DFT results

formula & symmetry & case & functional & remark & result \\
\hline
RuIr3 & C2/m & neutral Ir vacancy (site 1 of 3), 32-atom cell, Ir-rich & MACE-MPA-0 (machine-learned potential) & - & formation energy 2.33 eV \\
monoclinic Ca3YHf2As6 & C2/m, monoclinic & (010) slab, 5.9 Å thick film & r2SCAN+SOC & doubtful: it includes the strain energy of another functional's geometry & surface formation energy 1.30 J/m^2 \\
tetragonal ScTa2VRu4 & P4/mmm, tetragonal & - & HSE06 & doubtful: it includes the strain energy of another functional's geometry & mixing enthalpy with respect to P4/mmm ScV3Ru4 and P4/mmm ScTa3Ru4 -137.9 meV per atom \\
cubic Y4Bi3 & I-43d, cubic & neutral vacancy on the Y sublattice (VY), 28-atom supercell & PBEsol & - & density of electronic states g(E) within roughly 0.4 eV on either side of the Fermi level 0.847 states/eV per atom \\
Ba4AsBr5 & Immm & (100) surface, 9.7 Å film & WC & doubtful: it includes the strain energy of another functional's geometry & surface formation energy 0.40 J/m^2 \\
rhombohedral Na3LaCl6 & R-3, rhombohedral & (11-20) slab, 10.5 Å thick film & HSE06 & - & mean nearest-neighbor separation 2.720 angstrom; film thickness (nucleus to nucleus) 9.669 angstrom; minimum distance between any two atoms 2.641 angstrom \\
hexagonal CsSnSb & P6_3mc, hexagonal & (11-20) slab, 4.5 Å thick film & HSE06 & - & surface formation energy 0.23 J/m^2 \\
hexagonal Pt2Ni12Ge7 & P-6, hexagonal & substitutional In on the Ge site (InGe) (site 1 of 3), site fraction 1/14 & mBEEF & doubtful: it includes the strain energy of another functional's geometry & energy of substitution 1.47 eV \\
NiAs-type TiSe & P63/mmc & Al substituting for Ti, 1 in 18 & MS1 & doubtful: the cells may differ in a second way, such as a distortion that only some of them made, so their differences needn't come from the stated change & density of electronic states g(E) within roughly 0.4 eV on either side of the Fermi level 0.712 states/eV per atom \\
monoclinic Nb2W2S3Se5 & Pm, monoclinic & substitutional I on the Se site (ISe) (site 1 of 5), site fraction 1/10 & rev-vdW-DF2 & - & density of electronic states g(E) within roughly 0.4 eV on either side of the Fermi level 0.384 states/eV per atom \\
Cs2Rh2NiS4 & Fmmm & (110) surface, 10.1 Å film & PBEsol & - & largest local spin magnetic moment μ_spin 0.000 μB \\
hexagonal Ba2AuCuAs2 & P-6m2, hexagonal & - & r2SCAN & - & ΔE_f -0.99 eV/atom \\
LT-TiPtGe & - & substitutional Lu on the Ti site (LuTi), site fraction 1/8 & PBEsol & doubtful & net spin magnetisation per cell 0.338 μB; largest local spin magnetic moment μ_spin 0.032 μB \\
tetragonal Cu2MoSe4 & I-42m, tetragonal & two-dimensional structure, N = 4 layers & r2SCAN+rVV10 & - & energy of cleavage 0.36 J/m^2 \\
TlSe-type KInS2 & I4/mcm, tetragonal & - & PBEsol & - & electron effective mass 0.28 m_e \\
MgHf2Ni2 & P4/mbm & (100) surface, 3.6 Å film & rMS-RPBEl & doubtful: it includes the strain energy of another functional's geometry & surface formation energy 1.90 J/m^2 \\
orthorhombic Ga4B2P4SbAs & C222, orthorhombic & - & r2SCAN & - & harmonic mean of the directional hole effective masses 0.221 m_e; mixing enthalpy with respect to I-4m2 Ga2BP2As and I-4m2 Ga2BP2Sb 5.896 meV per atom \\
orthorhombic IrNi5 & Amm2, orthorhombic & neutral vacancy on the Ir sublattice (VIr), 36-atom supercell & MS-B86bl & - & density of electronic states g(E) within roughly 0.4 eV on either side of the Fermi level 1.253 states/eV per atom; spin polarization near the Fermi level -50.02 %; net spin magnetisation per cell 23.8 μB; largest local spin magnetic moment μ_spin 0.888 μB \\
tetragonal Cu2ZrF8 & I422, tetragonal & - & SevenNet-l3i5 (machine-learned potential) & - & ΔE_f -2.51 eV/atom \\
tetragonal HfCuAl2 & P4/mmm, tetragonal & neutral vacancy on the Hf sublattice (VHf), 32-atom supercell & r2SCAN & - & mean radial displacement of the defect's first coordination shell (positive outward) -0.081 angstrom; largest host-atom relaxation distance 0.124 angstrom \\
Li2WO4-IV & C2/c & (001) surface, 12.5 Å film & PBEsol & - & EA 3.36 eV \\
Sc3As2S & - & (10-10) film, about 10 Å thick ({211} on the underlying cubic axes), with Er for the outermost Sc & PBEsol & - & mean nearest-neighbor separation 2.633 angstrom; distance between the outermost atomic planes 8.865 angstrom; substituent–host nearest-neighbor distance in the film 2.629 angstrom \\
orthorhombic Ca2CdO3 & Immm, orthorhombic & (001) slab, 5.0 Å thick film & HISS & - & ionization potential 3.92 eV \\
cubic PdNiSb & F-43m, cubic & (110) slab, 4.1 Å thick film & LDA & - & work function φ 4.96 eV \\